When gaseous Au(PH3) (name: (phosphine)gold) is calculated with ωB97X-D3(BJ), the Hirshfeld charge on the Au atom is -0.17 e, the Hirshfeld charge on the phosphine ligand is 0.17 e, the Hirshfeld spin population on the Au atom is 0.83 and the Hirshfeld spin population on the phosphine ligand is 0.17.
When a shorted capacitor of tetragonal (P4mm) PbTiO3 (001) between Pt(001) electrodes (25 cation planes thick, ending in TiO2, fcc Pt strained to fit the film, abrupt single-domain model) is calculated with LDA on r²SCAN+rVV10 geometries (remark: the same calculation in HSE06 missed its lab check; a band edge may be pinned at the Fermi level), the electron barrier (interface that the polarization points away from) is 0.66 eV, the electron barrier (interface that the polarization points toward) is 0.22 eV, the hole barrier (interface that the polarization points away from) is 0.98 eV and the hole barrier (interface that the polarization points toward) is 1.42 eV.
We ran r²SCAN+rVV10 on the reaction O-SiH2(NHtBu)* + H → O-SiH(NHtBu)* + H2 (hydrogen abstraction by a radical; following O-H* + SiH2(NHtBu)2 → O-SiH2(NHtBu)* + tBuNH2; the grafted Si is bonded to one O of the surface) on SiO2(101) (α-cristobalite, 4.9 single silanols/nm²) (1.63 nm² surface cell) (remark: not checked against measurements) and found that its reaction energy (from the separated reactants to the separated products) is -0.63 eV, its reaction energy (from the separated reactants to the adsorbed products, before desorption) is -0.69 eV and its desorption energy of the gaseous product is 0.06 eV.
We ran PBEsol ΔSCF on r²SCAN+rVV10 geometries on a Cl atom (in BCl2; bonded to B) of reacted BCl3 (split into BCl2 (on Al and N) and Cl (on Al)) on clean AlN(10-10) (θ = 1.08 nm⁻²) (remark: not checked against measurements; other products may be lower) and found that its core-level Cl 2p3/2 binding-energy shift (relative to Cl bonded to B in gaseous BCl3) is -0.70 eV.
We ran PBEsol (partly with r²SCAN force constants) + T-matrix and Boltzmann transport on the O_As defect in cubic AlAs (q = -1, O relaxed off-site, no electron–phonon scattering) (remark: the same calculation in r2SCAN missed its lab check on dopants that give free carriers; the defect's scattering is probably a little low) and found that its threshold defect concentration (lowering the lattice thermal conductivity at 300 K by 10%) is 4.4e+18 cm⁻³ and its threshold defect concentration (lowering the lattice thermal conductivity at 300 K by 50%) is 5.4e+19 cm⁻³.
We ran rev-vdW-DF2 on r²SCAN+rVV10 geometries on single Al atom on freestanding pristine monolayer 1H-MoSe2 (remark: the same calculation in r2SCAN+rVV10 missed its lab check) and found that its binding energy (at its deepest site, against the free atom, positive if bound) is 1.26 eV and its energy relative to the free atom (at the transition state for passing through) is 0.97 eV.
We ran HSE06-D3(BJ)//r²SCAN+rVV10 on the reaction Ge (adatom) + Al (top layer) → Ge (top layer) + Al (adatom) (an adatom's exchange into the top layer) on clean (11-20) surface of AlN (surface cell area 1.07 nm²) (remark: not checked against measurements; a higher saddle may lie on the way) and found that its activation barrier is 2.67 eV and its reverse barrier is 1.55 eV.
When β-Si3N4(0001) with 6.0 NH2 and 6.0 NH per nm², after replacing 0.7 NH2 per nm² by Cl (1.50 nm² cell) is calculated with r²SCAN+rVV10 (remark: from a provisional projection), the mean ICOHP of the intact back bonds to N before the modification (surface Si bonded to 1 Cl of the added atoms) is -8.21 eV and the mean ICOHP of the intact back bonds to N after the modification (surface Si bonded to 1 Cl of the added atoms) is -8.32 eV.